r2SCAN meta-GGA run on Hf4Pd2AgAu5 (space group I4mm), I4mm order with 10% unlike pairs finished: formation energy from the elements = -0.67 eV per atom